Mo (space group Im-3m), cleavage through a sheet of La on Mo sites in the (100) plane, 2.52 La per nm² or 1 per 4 primitive cells of the plane, neutral cell, cut between atomic planes 1.58 Å apart; RPBE on rescaled r2SCAN geometries (remark: not checked against measurements; may be of another magnetic state); relaxed work of separation W_sep (both surfaces combined): 3.98 J m⁻²